Calculated properties

| crystal | symmetry | functional | remark | calculated electronic band gap [eV] |
|---|---|---|---|---|
| tetragonal Au4WO5 | I-4, #82 | r2SCAN+U | - | 1.67 |
| monoclinic Sb2S5 | P2_1, #4 | DD-RSH-CAM with spin-orbit coupling | - | 2.66 |
| orthorhombic NdBO3 | Pnma, #62 | HSE06 | 4f levels left out | 6.38 |
| orthorhombic TlAuS | Pmma, #51 | G0W0 with spin-orbit coupling | - | 0.64 |